Mg at the coincidence-site interface formed by Cu(111) and 3C-SiC(1̄1̄1̄) with C termination, one solute atom per 0.72 nm², matched at 13:9 surface cells, rotated by 13.9°, SiC strained by -1.4% and -1.4%
functional: GGA-PBEsol
remark: the same calculation in r2SCAN missed its lab check; an idealized interface, with no sites tried inside the SiC
Rice-Wang embrittlement energy per solute atom, signed negative for embrittlers and positive for cohesion enhancers, solute ending up on the Cu fracture surface: 0.35 eV

O interstitial at the Si-terminated NiSi₂(111)–N-terminated TiN(111) coincidence interphase boundary, one solute atom per 0.88 nm², matched at 7:12 surface cells, rotated by 10.9°, TiN strained by -2.8% and -2.8%
functional: r²SCAN
remark: this method missed its lab check; an idealized interface, with no sites tried inside the TiN; the fracture surfaces are metastable; the conductor would break within itself first
Rice-Wang change in cleavage work per impurity atom (negative when embrittling), impurity left on the TiN side of the cleaved interface: 2.33 eV
shift in the work of separation per unit interface area due to segregation, for cleavage leaving the solute on TiN: 0.42 J/m²

Sn at the Σ9 (114)[1-10] symmetric tilt grain boundary in fcc Rh, one solute atom per 1.23 nm²
functional: GGA-PBEsol
remark: only its sign in r2SCAN was checked against measurements; the fracture surfaces are metastable
Rice-Wang change in work of separation per solute atom, solute at its most stable site on either fracture surface (negative if embrittling): -1.28 eV

Co substituted on the Al sublattice at the Al-terminated θ-CuAl₂(001) ‖ TiN(001) coincidence interface, one solute atom per 0.72 nm², matched at 1:4 surface cells, rotated by 0°, TiN strained by 0.3% and 0.3%
functional: RPBE
remark: the same calculation in r2SCAN missed its lab check; an idealized interface, with no sites tried inside the TiN
Rice-Wang change in cleavage work per impurity atom (negative when embrittling), impurity left on the CuAl₂ side of the cleaved interface: 0.64 eV

B substituting for Si at the metastable form of the coincidence interface of C54 TiSi2(001) with N-terminated TiN(111), one solute atom per 1.38 nm², matched at 7:19 surface cells, rotated by 4.2°, TiN strained by -3.1% and -3.6%, with a the shortest axis and c the longest
functional: GGA-PBEsol
remark: the same calculation in r2SCAN missed its lab check; an idealized interface, with no sites tried inside the TiN; the clean interface may be only metastable; the fracture surfaces are metastable; may depend strongly on the coverage; the conductor would break within itself first
Rice-Wang change in cleavage work per impurity atom (negative when embrittling), impurity left on the TiSi₂ side of the cleaved interface: -0.96 eV

Cl substituted on the Cu sublattice at the Al-terminated θ-CuAl₂(001) ‖ N-terminated WC-type TaN(0001) coincidence interface, one solute atom per 1.08 nm², matched at 3:15 surface cells, rotated by 15°, TaN strained by 0.1% and -3.7%
functional: r²SCAN
remark: this method missed its lab check; an idealized interface, with no sites tried inside the TaN; the fracture surfaces are metastable; may depend strongly on the coverage; the conductor would break within itself first
Rice-Wang change in cleavage work per impurity atom (negative when embrittling), impurity left on the CuAl₂ side of the cleaved interface: -1.98 eV
shift in the work of separation per unit interface area due to segregation, for cleavage leaving the solute on CuAl₂: -0.29 J/m²

C11b-MoSi₂ (114)[11̄0] STGB with interstitial O, one solute atom per 0.81 nm²
functional: RPBE
remark: not checked against measurements; the fracture surfaces are metastable
Rice-Wang change in work of separation per solute atom, solute at its most stable site on either fracture surface (negative if embrittling): -2.33 eV

Ag substituting for Al at the Σ3 (112)[11̄0] symmetric tilt grain boundary in RhAl with the CsCl structure, one solute atom per 0.87 nm²
functional: RPBE
remark: not checked against measurements
Rice-Wang change in work of separation per solute atom, solute at its most stable site on either fracture surface (negative if embrittling): -0.46 eV

Au segregant at the O-terminated Cu(111)/SiO₂(0001) coincidence interface (SiO₂ as α-quartz), one solute atom per 0.66 nm², matched at 4:1 surface cells, rotated by 0°, SiO2 strained by 2.8% and 2.8%
functional: r²SCAN
remark: this method missed its lab check; an idealized interface, with no sites tried inside the SiO2; the conductor would break within itself first; the bare oxygen-rich face may have a lower form
Rice-Wang embrittlement energy per solute atom, signed negative for embrittlers and positive for cohesion enhancers, solute ending up on the Cu fracture surface: -0.43 eV
change in work of separation per area for cleavage that leaves the solute on copper: -0.10 J/m²

C54 TiSi₂(001)/bilayer-graphene coincidence interface with Al at a substitutional Si site, one solute atom per 0.59 nm², matched at 1:4 surface cells, rotated by 0.1°, graphene strained by -2.8% and -3.4%, with a the shortest axis and c the longest
functional: RPBE+D4
remark: the same calculation in r2SCAN missed its lab check; an idealized interface, with no sites tried inside the graphene; the fracture surfaces are metastable
Rice-Wang change in cleavage work per impurity atom (negative when embrittling), impurity left on the TiSi₂ side of the cleaved interface: 0.09 eV

Cu_Al at the CSL interface between Al₃Sc(111) and wurtzite AlN(0001̄) with N termination of the AlN, one solute atom per 1.16 nm², matched at 4:13 surface cells, rotated by 13.9°, AlN strained by 3.2% and 3.2%
functional: r²SCAN
remark: this method missed its lab check; an idealized interface, with no sites tried inside the AlN; the conductor would break within itself first; the fracture surfaces are metastable
Rice-Wang change in cleavage work per impurity atom (negative when embrittling), impurity left on the Al₃Sc side of the cleaved interface: 0.03 eV
shift in the work of separation per unit interface area due to segregation, for cleavage leaving the solute on Al₃Sc: 0.00 J/m²

interstitial B at the coincidence interface of tetragonal MoSi2(110) with bcc Ta(110), one solute atom per 1.06 nm², matched at 3:7 surface cells, rotated by 24.7°, Ta strained by 1.4% and -3.1%
functional: RPBE
remark: the same calculation in r2SCAN missed its lab check; an idealized interface, with no sites tried inside the Ta; the conductor would break within itself first
Rice-Wang change in cleavage work per impurity atom (negative when embrittling), impurity left on the MoSi₂ side of the cleaved interface: 0.59 eV

aluminum on Si sites in the tetragonal WSi₂(110) / N-terminated TiN(111) coincidence interface, one solute atom per 0.71 nm², matched at 4:9 surface cells, rotated by 0.2°, TiN strained by 1.2% and 0.4%
functional: r²SCAN
remark: this method missed its lab check; an idealized interface, with no sites tried inside the TiN; may not be fully relaxed; the fracture surfaces are metastable
Rice-Wang change in cleavage work per impurity atom (negative when embrittling), impurity left on the TiN side of the cleaved interface: 0.03 eV
shift in the work of separation per unit interface area due to segregation, for cleavage leaving the solute on TiN: 0.01 J/m²

S solute atom at the [11̄0]-axis Σ11 symmetric tilt CSL boundary on the (113) plane of fcc Ag, one solute atom per 0.70 nm²
functional: r²SCAN
remark: only its sign was checked against measurements
free-surface minus interface segregation energy per solute atom (Rice-Wang, negative = embrittling), with the solute at its as-cleaved surface site: -1.00 eV
change in the Griffith work of interfacial separation due to the solute (solute left at the site where cleavage finds it): -0.23 J/m²

W at the coincidence interface of Rh(111) with two sheets of graphene, one solute atom per 0.81 nm², matched at 13:16 surface cells, rotated by 13.9°, graphene strained by -1.6% and -1.6%
functional: r2SCAN+rVV10
remark: the same calculation in r2SCAN missed its lab check; an idealized interface, with no sites tried inside the graphene; the host has moments that may be an artifact
Rice-Wang embrittlement energy per solute atom, signed negative for embrittlers and positive for cohesion enhancers, solute ending up on the Rh fracture surface: 0.04 eV
change in work of separation per area for cleavage that leaves the solute on rhodium: 0.01 J/m²

Ti-for-Al substitution at the CSL interface of NiAl(110) and 3C-SiC(111) (Si-terminated), one solute atom per 1.16 nm², matched at 10:14 surface cells, rotated by 10.9°, SiC strained by 1.4% and -0.6%
functional: RPBE
remark: the same calculation in r2SCAN missed its lab check; an idealized interface, with no sites tried inside the SiC
Rice-Wang change in cleavage work per impurity atom (negative when embrittling), impurity left on the NiAl side of the cleaved interface: 0.19 eV

Ar impurity at the coincidence-matched Cu(111)/Ta(110) (bcc) heterointerface, one solute atom per 0.78 nm², matched at 14:10 surface cells, rotated by 10.2°, Ta strained by 3.1% and -2.7%
functional: GGA-PBEsol
remark: the same calculation in r2SCAN missed its lab check; an idealized interface, with no sites tried inside the Ta; the conductor would break within itself first
Rice-Wang embrittlement energy per solute atom, signed negative for embrittlers and positive for cohesion enhancers, solute ending up on the Cu fracture surface: -5.32 eV

interstitial O at the coincidence interface of RhAl(110) with O-terminated α-quartz SiO2(0001), one solute atom per 1.25 nm², matched at 10:6 surface cells, rotated by 0°, SiO2 strained by 0.9% and -1.1%
functional: GGA-PBEsol
remark: the same calculation in r2SCAN missed its lab check; an idealized interface, with no sites tried inside the SiO2; the partner has distorted; the conductor would break within itself first; the fracture surfaces are metastable; the bare oxygen-rich face may have a lower form
Rice-Wang change in cleavage work per impurity atom (negative when embrittling), impurity left on the RhAl side of the cleaved interface: -1.77 eV

Cl at the Σ5 (310)/[001] symmetric tilt GB in body-centred cubic W, one solute atom per 0.79 nm²
functional: GGA-PBEsol
remark: only its sign in r2SCAN was checked against measurements
free-surface minus interface segregation energy per solute atom (Rice-Wang, negative = embrittling), with the solute at its as-cleaved surface site: -4.55 eV

Zr segregant at the Ti-terminated Ru(0001)/TiN(111) coincidence interface, one solute atom per 1.01 nm², matched at 16:13 surface cells, rotated by 13.9°, TiN strained by 0.3% and 0.3%
functional: RPBE
remark: the same calculation in r2SCAN missed its lab check; an idealized interface, with no sites tried inside the TiN; the conductor would break within itself first
Rice-Wang embrittlement energy per solute atom, signed negative for embrittlers and positive for cohesion enhancers, solute ending up on the Ru fracture surface: -1.07 eV

Mo impurity at the coincidence-matched Ir(111)/Ta(110) (bcc) heterointerface, one solute atom per 0.77 nm², matched at 6:5 surface cells, rotated by 19.5°, Ta strained by 0.8% and -1.3%
functional: GGA-PBEsol
remark: the same calculation in r2SCAN missed its lab check; an idealized interface, with no sites tried inside the Ta; the conductor would break within itself first
Rice-Wang embrittlement energy per solute atom, signed negative for embrittlers and positive for cohesion enhancers, solute ending up on the Ir fracture surface: -0.41 eV

Mg at the Σ13 (510)[001] symmetric tilt grain boundary in fcc Al, one solute atom per 1.22 nm²
functional: RPBE
remark: only its sign in r2SCAN was checked against measurements
Rice-Wang change in work of separation per solute atom, solute at its most stable site on either fracture surface (negative if embrittling): 0.20 eV

interstitial N at the metastable form of the coincidence interface of RuAl(110) with O-terminated α-quartz SiO2(0001), one solute atom per 1.26 nm², matched at 10:6 surface cells, rotated by 0°, SiO2 strained by 1.1% and -1%
functional: GGA-PBEsol
remark: the same calculation in r2SCAN missed its lab check; an idealized interface, with no sites tried inside the SiO2; the partner has distorted; the clean interface may be only metastable; the interface was relaxed in a higher electronic state; the conductor would break within itself first; the fracture surfaces are metastable; the bare oxygen-rich face may have a lower form
Rice-Wang change in cleavage work per impurity atom (negative when embrittling), impurity left on the RuAl side of the cleaved interface: -0.22 eV

Ag at the coincidence interface of Mo(110) with Ti(0001), one solute atom per 1.05 nm², matched at 15:14 surface cells, rotated by 0.4°, Ti strained by 1.4% and -0.6%
functional: GGA-PBEsol
remark: the same calculation in r2SCAN missed its lab check; an idealized interface, with no sites tried inside the Ti; the partner has distorted; a lower, rearranged form isn't counted
Rice-Wang embrittlement energy per solute atom, signed negative for embrittlers and positive for cohesion enhancers, solute ending up on the Mo fracture surface: -0.90 eV

Au segregant at the N-terminated Mo(110)/TiN(111) coincidence interface, one solute atom per 0.98 nm², matched at 14:13 surface cells, rotated by 0.8°, TiN strained by 0.2% and -2.7%
functional: GGA-PBEsol
remark: the same calculation in r2SCAN missed its lab check; an idealized interface, with no sites tried inside the TiN; the fracture surfaces are metastable
Rice-Wang change in cleavage work per impurity atom (negative when embrittling), impurity left on the TiN side of the cleaved interface: 1.13 eV

Cr at the coincidence-site interface formed by Mo(110) and 3C-SiC(111) with Si termination, one solute atom per 0.84 nm², matched at 6:5 surface cells, rotated by 19.5°, SiC strained by 2.3% and 0.2%
functional: RPBE
remark: the same calculation in r2SCAN missed its lab check; an idealized interface, with no sites tried inside the SiC
Rice-Wang embrittlement energy per solute atom, signed negative for embrittlers and positive for cohesion enhancers, solute ending up on the Mo fracture surface: -0.09 eV

Au segregant at the Σ3 (111)[11̄0] STGB in bcc Mo, one solute atom per 0.69 nm²
functional: r²SCAN
remark: only its sign was checked against measurements
free-surface minus interface segregation energy per solute atom (Rice-Wang, negative = embrittling), with the solute at its as-cleaved surface site: -0.39 eV
change in the Griffith work of interfacial separation due to the solute (solute left at the site where cleavage finds it): -0.09 J/m²

Pnma NiSi(010) ∥ bilayer graphene coincidence interface with P on an Si site, one solute atom per 1.13 nm², matched at 4:21 surface cells, rotated by 12.6°, graphene strained by 2.4% and 1%
functional: rev-vdW-DF2
remark: the same calculation in r2SCAN missed its lab check; an idealized interface, with no sites tried inside the graphene
Rice-Wang change in cleavage work per impurity atom (negative when embrittling), impurity left on the NiSi side of the cleaved interface: 0.01 eV

Co substituting for Si at the coincidence interface of tetragonal WSi2(110) with Si-terminated 3C-SiC(111), one solute atom per 0.71 nm², matched at 4:9 surface cells, rotated by 0.2°, SiC strained by -1.7% and -2.5%
functional: GGA-PBEsol
remark: the same calculation in r2SCAN missed its lab check; an idealized interface, with no sites tried inside the SiC
Rice-Wang change in cleavage work per impurity atom (negative when embrittling), impurity left on the WSi₂ side of the cleaved interface: -0.20 eV

V at the coincidence-site-lattice interface Ru(0001)/β-Si₃N₄(0001), one solute atom per 1.58 nm², matched at 25:3 surface cells, rotated by 30°, Si3N4 strained by 2.6% and 2.6%
functional: r²SCAN
remark: this method missed its lab check; an idealized interface, with no sites tried inside the Si3N4; the fracture surfaces are metastable; includes a transfer of charge that parted faces wouldn't have
Rice-Wang change in cleavage work per impurity atom (negative when embrittling), impurity left on the Si₃N₄ side of the cleaved interface: 0.27 eV
shift in the work of separation per unit interface area due to segregation, for cleavage leaving the solute on Si₃N₄: 0.03 J/m²

Rh impurity at the (101̄2) symmetric tilt boundary with [12̄10] tilt axis in hexagonal close-packed Ru, one solute atom per 0.69 nm²
functional: GGA-PBEsol
remark: only its sign in r2SCAN was checked against measurements
Rice-Wang change in work of separation per solute atom, solute at its most stable site on either fracture surface (negative if embrittling): -0.32 eV

P at the coincidence interface of Mo(110) with two sheets of graphene, one solute atom per 1.12 nm², matched at 16:22 surface cells, rotated by 6.2°, graphene strained by -0.1% and -2.6%
functional: RPBE+D4
remark: the same calculation in r2SCAN missed its lab check; an idealized interface, with no sites tried inside the graphene; its dispersion energy is unsure; its electronic state is unsure
Rice-Wang strengthening energy per solute atom (negative if embrittling) with the solute on the graphene fracture surface: 5.90 eV